Sn adatom on Ru(101̄0) / r2SCAN+rVV10 (remark: this method missed its lab check on metal adatoms; the slab's magnetism may be an artefact) / adatom adsorption energy, E_ads = E(slab+atom) − E(slab) − E(atom): -5.388 eV
m-hafnia, Sn_Hf–Si_Hf center, charge -1, spin 1/2, about C1 symmetry, nucleus: O with 2 Hf at 2.04 to 2.06 Å and 1 Sn at 2.16 Å, 2.16 Å from the atom with the most spin / r2SCAN on HSE06 geometries (remark: this charge is never the stable one; in a test radical the isotropic part was over 25% off the all-electron value) / ¹⁷O Fermi contact term: -30.5 MHz / ¹⁷O dipolar hyperfine coupling T (A∥ = a_iso + 2T): -8.05 MHz
bare C54-phase TiSi₂(001), Cl atom (bonded to Mo) of intact adsorbed MoOCl4, 0.64 nm⁻² coverage / r2SCAN+rVV10 (remark: the thin slab distorts; the surface is metastable, as it has a lower form; partly dissociated, with a bond stretched by over 18%; at best metastable, as a reacted form is lower) / interatomic distance between bonded Cl and Mo atoms: 2.36 Å / vertical distance above the highest heavy atom of the adsorbate-free surface: 4.3 Å
a bilayer of MoSiGeN4 (N-Si-N-Mo-N-Ge-N from the bottom) on MoSiGeN4 (N-Ge-N-Mo-N-Si-N from the bottom) in AbBcBbA AbBcBbA stacking, sites lettered from the bottom, anions in capitals / optB86b-vdW (remark: not checked against measurements) / energy relative to AbBcBbA BcCaCcB stacking: 64.88 meV per unit cell / interlayer spacing d (between the facing atomic planes): 3.493 Å
interstitial O near the interfaces of the HfO₂/SiO₂ stack on Si(110), 3.5 Å into the amorphous HfO2 from interface 3, the second interface of SiO2 with HfO2, bonded to 1 Hf + 1 Si at charge 0, bonded to 2 Hf + 1 Si at charge -2 / r2SCAN meta-GGA (remark: one site in one model; one charge is only metastable; the defect moves or rebonds away from this site; its depth differs with its charge; the same calculation in HSE06 missed its lab check) / ε(0/-2) − E_VBM, Si: -0.37 eV
HZO [Pc], Y_Hf–N_O center, polar orthorhombic phase, Hf and Zr in alternate (001) planes, charge +3, spin 1/2, on the O site with 2 Hf and 1 Zr at a mean 2.11 Å, about C1 symmetry, nucleus: Y with 7 O at 2.09 to 2.77 Å and 1 N at 2.34 Å, part of the defect, 2.34 Å from the atom with the most spin / DD-PBE0 on HSE06 geometries (remark: the isotropic part lacks core polarization) / ⁸⁹Y isotropic hyperfine coupling constant: -3.62 MHz / axial component b of the ⁸⁹Y hyperfine tensor (where A∥ = a + 2b): -3.19 MHz
W(110) slab with a p(2×1) array of O adatoms in threefold-coordinated hollows (½ monolayer), C atom (in C6H14N; bonded to H, N and 2 C; C-N 1.50 Å, C-C 1.53 to 1.54 Å) of the adsorbed product of the step SiH3(NiPr2) → SiH3* + NiPr2*, 0.88 nm⁻² coverage / r2SCAN+rVV10 (remark: the product may have lower forms) / interatomic distance between bonded C and H atoms: 1.13 Å / vertical distance above the highest heavy atom of the adsorbate-free surface: 1.6 Å
TiO₂ (anatase, 24 f.u.) with 2 of the Ti sites occupied by Y and 1 of the O sites vacant, lowest-energy configuration found, zero stress, space group Pm, axes of the ideal anatase cell with a ≤ b / DFT-LDA (remark: the same calculation in PBEsol on the r2SCAN+rVV10 structure missed its lab check) / optical dielectric constant along the a axis: 6.23 / electronic dielectric constant ε∞ along b: 6.49 / ε^∞_cc: 5.86
the reaction Ni(CH2CHCH2)* → Ni(CH2CHCH)* + H* on Al/Ni-terminated NiAl(110) precovered with 6.4 Al(CH3) per nm², 0.94 nm² cell / rev-vdW-DF2 (remark: this method missed its lab check on clean surfaces' barriers; the layer rearranges into a higher form than its reference, and a lower one may exist; an adsorbed state may be short-lived) / ETS − E(separately adsorbed products): 0.33 eV
amorphous In-Ga-Zn oxide (In:Ga:Zn = 1:3:2), O atom (neighbours Ga at 1.83 Å (which has 4 O), Ga at 1.88 Å (3 O), Zn at 2.00 Å (4 O); 3.03 Å from the defect) at an O vacancy holding one H (charge 0; as H on metal; the missing O was bonded to 1 In and 2 Ga; nearest metals Ga at 1.7 Å, In at 2.2 Å, Ga at 2.8 Å, Ga at 2.8 Å and Ga at 3.3 Å) / LAK on r2SCAN geometries (remark: not checked against measurements; a learned potential made the glass; this form is never the stable one in HSE06) / one-third of the trace of the ¹⁷O hyperfine tensor: -72.5 MHz / smallest-magnitude ¹⁷O A-tensor principal component: -60.6 MHz / ¹⁷O HFC tensor principal value of intermediate magnitude: -61.0 MHz / largest-magnitude principal value of the ¹⁷O hyperfine tensor: -95.9 MHz
rock-salt magnesia, Ti_Mg–N_O center, charge 0, C4v symmetry, local vibrational mode: the only one, mainly a stretch of Ti-N / RPBE at r2SCAN's lattice (remark: its lab check passed, but had no case like this) / harmonic wavenumber ν̃: 770 1/cm
NF3 adsorbed on a free monolayer of WS2, coverage 0.72 per nm², intact / r2SCAN+rVV10 / total Bader charge summed over the adsorbate atoms, net of nuclear charge: -0.02 e / adsorption-induced vacuum level shift: 0.04 eV
alpha-AlF₃ (011̄2), 5-fold coordinated site, reaction Al(tfac)2* + F* + Htfac(g) → Al(tfac)3* + HF(g) (tfac = trifluoroacetylacetonate) at a top Al atom (originally bonded to 5 F), A = 1.92 nm² per surface cell / HSE06-D3(BJ)//r2SCAN+rVV10 (remark: not checked against measurements; a state may be metastable; crowded by its periodic images) / reaction energy of the ligand's uptake: 1.23 eV
decomposition of CHCHCHCHCCHCH* into CHCHCCHCHCHC* and H* over Ni/Si-terminated NiSi(010) (lattice constants ordered b < a < c) / harmonic transition-state theory on rev-vdW-DF2 (remark: this method missed its lab check on barriers; the surface itself rearranges) / log10 of the site-normalized backward rate constant in s⁻¹ at unit coverages, 300 °C: -1.0
an O vacancy in amorphous In-Ga-Zn oxide (In:Ga:Zn = 2:3:1), 174-atom sample no. 8 / HISS + transition-state theory with r2SCAN prefactors (remark: a learned potential made the glass; not checked against measurements; corrected for the glass's own relaxation) / base-10 logarithm of the defect diffusivity in cm²/s at 100 °C, Fermi energy at the conduction band edge, with trapping at charge 0: -24.0 / base-10 logarithm of the defect diffusivity in cm²/s at 200 °C, Fermi energy at the conduction band edge, with trapping at charge 0: -18.9 / base-10 logarithm of the defect diffusivity in cm²/s at 300 °C, Fermi energy at the conduction band edge, with trapping at charge 0: -15.5 / base-10 logarithm of the defect diffusivity in cm²/s at 400 °C, Fermi energy at the conduction band edge, with trapping at charge 0: -13.2
TiN [Fm-3m], Ga on N's site / r2SCAN meta-GGA / Bader charge on Ga: -1.08 e / μ(Ga): 0 Bohr magnetons / relaxation volume ΔV_rel: 12.8 Å3 / closest Ga-Ti contact: 2.30 Å
indium zinc oxide (amorphous, 1 In per 2 Zn), O atom (neighbours Zn at 1.93 Å (which has 4 O), Zn at 1.97 Å (4 O), Zn at 1.97 Å (4 O), In at 2.20 Å (5 O); 2.74 Å from the defect) at an O vacancy (charge 0; the missing O was bonded to 2 In and 2 Zn; nearest metals Zn at 1.7 Å, In at 2.1 Å, In at 2.1 Å, Zn at 2.7 Å and Zn at 3.3 Å) / LAK on r2SCAN geometries (remark: such values missed their lab check; a learned potential made the glass; it may ionize in a larger cell; the sign means little, as η is near 1) / nuclear quadrupole coupling constant C_Q of ¹⁷O: -1.92 MHz / EFG asymmetry parameter η: 0.98
indium gallium oxide (amorphous, 3 In per 1 Ga), O atom (bonded to 2 In and 1 Ga; 2.21 Å from the defect) at an O vacancy holding two H (charge +2; as one H on metal and a hydroxyl; the missing O was bonded to 2 In and 2 Ga; nearest metals Ga at 1.8 Å, In at 2.4 Å, Ga at 2.4 Å, In at 2.4 Å and Ga at 3.4 Å) / LAK on r2SCAN geometries (remark: such values missed their lab check; a learned potential made the glass) / nuclear quadrupole coupling constant C_Q of ¹⁷O: 6.14 MHz
gaseous SnCl2(PMe3), name: dichloro(trimethylphosphine)tin / binary-encounter-Bethe (BEB) theory on G0W0 levels//ωB97X-D3(BJ) (remark: not checked against measurements) / electron-impact total ionization cross section (TICS) at 70 eV: 25.1 Å² / electron-impact total ionization cross section (TICS) at 100 eV: 23.6 Å² / electron-impact total ionization cross section (TICS) at 200 eV: 17.8 Å² / electron-impact total ionization cross section (TICS) at 500 eV: 10.0 Å² / electron-impact total ionization cross section (TICS) at 1000 eV: 5.98 Å²
tungsten disilicide [I4/mmm], 0.2 at% W above stoichiometry / RPBE + transition-state theory with r2SCAN vibrations (remark: the same calculation in r2SCAN missed its lab check on diffusion in compounds; may not be converged with the cell's size; a lower path may exist) / activation energy for net-transport (non-tracer) diffusion of Si along the c axis at 300 °C: 1.64 eV / log₁₀(Dc / cm² s⁻¹) for net Si transport at 100 °C (non-tracer): -24.4 / log₁₀(Dc / cm² s⁻¹) for net Si transport at 300 °C (non-tracer): -16.7 / log₁₀(Dc / cm² s⁻¹) for net Si transport at 400 °C (non-tracer): -14.5
the gas-phase ligand exchange MoCl4 + Al(C2H5)3 → Mo(C2H5)Cl3 + Al(C2H5)2Cl / ωB97X-D3(BJ) / Mo-C distance (new bond, first product): 2.06 Å / Mo-C Mayer BO (bond formed, product 1): 1.10 / Mo Hirshfeld charge (first product): 0.61 e / Al-Cl distance (new bond, second product): 2.11 Å / Mayer bond order of the new Al-Cl bond in the second product: 1.14 / q_Hirshfeld(Al) in product 2: 0.56 e
bare Ge(100) p(2×2) surface with tilted dimers, Si atom (in I2Si; bonded to 2 I, and to Ge of the surface) of reacted SiI4 (split into I2Si (on Ge) and 2 × I (on Ge)), 0.78 nm⁻² coverage / HSE06 ΔSCF on r2SCAN+rVV10 geometries (remark: its lab check passed, but had no case like this; other products may be lower) / Si 2p3/2 binding energy (referenced to the vacuum level of the adsorbate-free surface, calibrated to one measured line): 105.43 eV
B4 zinc(II) oxide, Sn_Zn–Cu_Zn center, charge +2, spin 1/2, about C1 symmetry, nucleus: Cu with 4 O at 1.89 to 2.30 Å, part of the defect and with the most spin / r2SCAN on HSE06 geometries (remark: transition-metal guests' couplings missed their lab check; much of the isotropic part may be the PAW potential's error; the orbital term is left out, and may be large) / ⁶³Cu isotropic hyperfine constant: -232 MHz
zinc-blende SiGe, v_Ge–v_Ge center, alloy with ordered site occupancy, spin-only moment 1 μ_B at charge state -1, 0 μ_B at charge state -2 / DD-r2SCAN (remark: the same atoms are lower as another defect; such values missed their lab check) / E(q = -1, Req of q = -2) − E(q = -1, Req of q = -1): 0.12 eV / mean number of phonons emitted (Huang–Rhys factor) on relaxing in charge state -1 from the charge -2 geometry: 9.2 / effective vibrational energy ħΩ of the charge -1 state along the -1/-2 configuration coordinate: 13 meV / E(q = -2, Req of q = -1) − E(q = -2, Req of q = -2): 0.24 eV / mean number of phonons emitted (Huang–Rhys factor) on relaxing in charge state -2 from the charge -1 geometry: 15 / effective vibrational energy ħΩ of the charge -2 state along the -1/-2 configuration coordinate: 16 meV
gaseous Cr(CO)5(PF3), name: pentacarbonyl(trifluorophosphine)chromium / ωB97M-V without VV10//ωB97X-D3(BJ) (remark: not checked against measurements) / isotropic static electronic polarizability: 19.4 Å3
diamond cubic Si [Fd-3m], Sb on Si's site next to Te on Si's site, charge 0, spin 1/2, about C3v symmetry, nucleus: Si with 4 Si at 2.35 to 2.36 Å, 5.72 Å from the atom with the most spin, mean of 6 alike / PBEsol on HSE06 geometries (remark: the cell is far too small for this state) / spin density integrated over the atom's Voronoi cell: 0.006 electrons
clean cubic TaN(100) in a distorted geometry, C atom (bonded to 3 H and C; one of 4 alike) of intact adsorbed SiH3(NiPr2), 0.65 nm⁻² coverage / PBEsol ΔSCF on r2SCAN+rVV10 geometries (remark: its lab check passed, but had no case like this; the thin slab distorts; the surface is metastable, as it has a lower form; the slab is probably too thin, so it may be 0.4 eV off; at best metastable, as a reacted form is lower; the hole is probably overscreened in this small cell) / C 1s BE (vs. EF, one-point calibration to experiment): 285.50 eV
gas-phase dissociation La(NH2)(NMe2)2⁺ → La(NMe2)2 + NH2⁺ / ωB97M-V//ωB97X-D3(BJ) (remark: not checked against measurements) / energy of dissociation at 0 K: 8.52 eV
the gas-phase dissociative ionization e⁻ + SbCl3(py) → SbCl2(py) + Cl⁺ + 2 e⁻, py: pyridine / r2SCAN-D4//ωB97X-D3(BJ) (remark: not checked against measurements) / 0 K thermochemical limit for the reaction: 16.51 eV
a shorted capacitor of tetragonal (P4mm) KNbO3 (001) between Co-ended CoAl(001) electrodes, 16 cation planes thick, ending in NbO2 below and KO above, CsCl-type CoAl strained to fit the film, abrupt single-domain model, polarized toward the top interface, reached by spontaneous reversal from the opposite polarity / r2SCAN+rVV10 (remark: not checked against measurements) / relative change in out-of-plane lattice spacing from bulk to film center at the same in-plane lattice: -0.6 % / avg. out-of-plane polar cation–anion offset (bulk): 0.14 Å
siloxane-terminated α-quartz SiO₂(0001), bare, etch step (*O)2SiF2 + HF(g) + HF(g) → (*O)SiF3 + *OH + HF(g) (HF breaking the Si-O back bond, with a second HF as the proton's relay; once the site has reacted with 2 HF), 1.44 nm² slab model / transition-state theory on HSE06-D3(BJ)//r2SCAN+rVV10 (remark: r2SCAN+rVV10 missed its lab check on barriers) / log10 of the elementary-step rate constant in s⁻¹ from the adsorbed state at T = 25 °C: -2.1 / log10 of the elementary-step rate constant in s⁻¹ from the adsorbed state at T = 250 °C: 3.6 / log10 of the elementary-step rate constant in s⁻¹ from the adsorbed state at T = 600 °C: 6.6
GaAlSb2 [P-4m2], Pt on Al's site, an ordered alloy / r2SCAN+rVV10 (remark: the spin is unsure; this charge state isn't settled) / local magnetic moment on the Pt atom in charge state 0, within its PAW sphere: 0.24 Bohr magnetons